DFT results

| formula | symmetry | system | theory | remark | result |
|---|---|---|---|---|---|
| wurtzite CdSe | P63mc, No. 186 | Se-site N (N_Se), optimal growth conditions for doping, N at -1.03 eV and Se at -1.45 eV on a chemical-potential scale where the pure elements are 0 | r²SCAN+rVV10 with HSE06 band edges | not checked against measurements | defect formation energy ΔHD,q (q = +3, EF = EV) 4.08 eV; defect formation energy ΔHD,q (q = +2, EF = EV) 3.84 eV; defect formation energy ΔHD,q (q = +1, EF = EV) 3.94 eV; defect formation energy ΔHD,q (q = 0, EF = EV) 3.68 eV; defect formation energy ΔHD,q (q = -1, EF = EV) 3.87 eV; ΔHf (EF = E_VBM + Eg/2) 3.08 eV |
| CaF2 | Fm-3m | interstitial Ta, in the growth that favours it most, with chemical potentials relative to the elements of 0 eV for Ta | r²SCAN with HSE06 band edges | a lower state may be missing; not checked against measurements | defect formation energy ΔHD,q (q = +1, EF = EV) 1.50 eV; defect formation energy ΔHD,q (q = 0, EF = EV) 9.84 eV; defect formation energy ΔHD,q (q = -1, EF = EV) 18.25 eV |
| 2H-MoSe2 | - | Na interstitial defect (Na_i), growth conditions chosen to minimise the dopant's formation energy, Na chemical potential -1.39 eV referenced to the element | r²SCAN+rVV10 with HSE06 band edges | a lower state may be missing; not checked against measurements | defect formation energy ΔHD,q (q = +1, EF = EV) 0.40 eV; ΔHf (EF = E_VBM + Eg/2) 1.10 eV |
| anatase TiO2 | I41/amd | F on O's site, in the growth that favours it most, with chemical potentials relative to the elements of -4.34 eV for F and -3.99 eV for O | r²SCAN with HSE06 band edges | not checked against measurements | defect formation energy ΔHD,q (q = +1, EF = EV) -3.54 eV; ΔHf (EF = E_VBM + Eg/2) -1.72 eV |
| beta-Si3N4 | - | N-site H (H_N), Wyckoff 2c, CN = 3 (Si), d_avg = 1.73 Å, growth conditions minimizing the formation energy, with μ_H − μ_H(element) = -0.71 eV and μ_N − μ_N(element) = -2.23 eV | r²SCAN with HSE06 band edges | not checked against measurements | defect formation energy ΔHD,q (q = +2, EF = EV) -0.26 eV; defect formation energy ΔHD,q (q = +1, EF = EV) 2.00 eV; defect formation energy ΔHD,q (q = 0, EF = EV) 3.95 eV; defect formation energy ΔHD,q (q = -1, EF = EV) 8.57 eV; defect formation energy ΔHD,q (q = -2, EF = EV) 12.87 eV; ΔHf (EF = E_VBM + Eg/2) 3.95 eV |
| MgO | - | O-site Cl (Cl_O), optimal growth conditions for doping, Cl at -3.24 eV and O at -5.95 eV on a chemical-potential scale where the pure elements are 0 | r²SCAN with HSE06 band edges | not checked against measurements | defect formation energy ΔHD,q (q = +1, EF = EV) -1.46 eV; ΔHf (EF = E_VBM + Eg/2) 1.81 eV |
| Ge | - | I at a substitutional site (I_Ge), optimal growth conditions for doping, I at -1.06 eV and Ge at 0 eV on a chemical-potential scale where the pure elements are 0 | r²SCAN with HSE06 band edges | an unsure finite-size correction; not checked against measurements | defect formation energy ΔHD,q (q = +3, EF = EV) 4.15 eV; defect formation energy ΔHD,q (q = +2, EF = EV) 3.99 eV; defect formation energy ΔHD,q (q = +1, EF = EV) 4.22 eV; defect formation energy ΔHD,q (q = 0, EF = EV) 4.77 eV; defect formation energy ΔHD,q (q = -3, EF = EV) 7.48 eV; ΔHf (EF = E_VBM + Eg/2) 4.60 eV |
| alpha-Ga2O3 | - | Ga-site Ge (Ge_Ga), optimal growth conditions for doping, Ge at 0 eV and Ga at -0.97 eV on a chemical-potential scale where the pure elements are 0 | r²SCAN with HSE06 band edges | not checked against measurements | defect formation energy ΔHD,q (q = +1, EF = EV) -3.05 eV; ΔHf (EF = E_VBM + Eg/2) -0.73 eV |
| HfZrO4 | P-1 | interstitial Fe, an ordered alloy, in the growth that favours it most, with chemical potentials relative to the elements of 0 eV for Fe | r²SCAN with HSE06 band edges | a lower state may be missing; not checked against measurements | defect formation energy ΔHD,q (q = +3, EF = EV) -5.66 eV; defect formation energy ΔHD,q (q = +2, EF = EV) -3.55 eV; defect formation energy ΔHD,q (q = +1, EF = EV) -0.36 eV; defect formation energy ΔHD,q (q = 0, EF = EV) 3.83 eV; defect formation energy ΔHD,q (q = -1, EF = EV) 8.36 eV; defect formation energy ΔHD,q (q = -2, EF = EV) 13.54 eV |
| Si | - | Gd at a substitutional site (Gd_Si), Δμi = 0 for all elements, relative to the elemental phases | HSE06 | the guest's 4f shell is frozen; not checked against measurements | defect formation energy ΔHD,q (q = -1, EF = EV) 3.19 eV |
| corundum (Al2O3) | - | Al-site Hf (Hf_Al), optimal growth conditions for doping, Hf at -0.85 eV and Al at -0.35 eV on a chemical-potential scale where the pure elements are 0 | r²SCAN with HSE06 band edges | the defect may not keep this charge in a larger cell; an unsure finite-size correction; not checked against measurements | defect formation energy ΔHD,q (q = -4, EF = EV) 36.73 eV |
| 3R-MoS2 | R3m, No. 160 | Mo-site Sn (Sn_Mo), optimal growth conditions for doping, Sn at -0.52 eV and Mo at -1.93 eV on a chemical-potential scale where the pure elements are 0 | r²SCAN+rVV10 with HSE06 band edges | the defect may not keep this charge in a larger cell; not checked against measurements | defect formation energy ΔHD,q (q = +2, EF = EV) 4.93 eV |
| AlN | - | Al-site Zr (Zr_Al), optimal growth conditions for doping, Zr at -1.05 eV and Al at -0.4 eV on a chemical-potential scale where the pure elements are 0 | r²SCAN with HSE06 band edges | not checked against measurements | defect formation energy ΔHD,q (q = +1, EF = EV) -1.24 eV; defect formation energy ΔHD,q (q = 0, EF = EV) 3.47 eV; defect formation energy ΔHD,q (q = -1, EF = EV) 8.74 eV; defect formation energy ΔHD,q (q = -2, EF = EV) 14.69 eV; ΔHf (EF = E_VBM + Eg/2) 1.56 eV |
| m-ZrO2 | - | Pt interstitial defect (Pt_i), growth conditions chosen to minimise the dopant's formation energy, Pt chemical potential 0 eV referenced to the element | r²SCAN with HSE06 band edges | a lower state may be missing; an unsure finite-size correction; not checked against measurements | defect formation energy ΔHD,q (q = +3, EF = EV) -2.46 eV |
| ferroelectric LiNbO3 | R3c | interstitial Ru, in the growth that favours it most, with chemical potentials relative to the elements of 0 eV for Ru | r²SCAN with HSE06 band edges | a lower state may be missing; the guest may have taken a host atom's site; not checked against measurements | defect formation energy ΔHD,q (q = +3, EF = EV) -7.18 eV; defect formation energy ΔHD,q (q = +2, EF = EV) -4.36 eV |
| GeSi3 | P-4m2, No. 115 | Ge-site Ta (Ta_Ge), alloy with ordered site occupancies, growth conditions best suited to forming the defect, μ_Ta − μ_Ta(elemental) = -1.38 eV, μ_Ge − μ_Ge(elemental) = 0 eV | r²SCAN with HSE06 band edges | not checked against measurements | defect formation energy ΔHD,q (q = +1, EF = EV) 4.52 eV; defect formation energy ΔHD,q (q = 0, EF = EV) 4.77 eV; defect formation energy ΔHD,q (q = -1, EF = EV) 5.42 eV; defect formation energy ΔHD,q (q = -2, EF = EV) 6.92 eV; ΔHf (EF = E_VBM + Eg/2) 4.77 eV |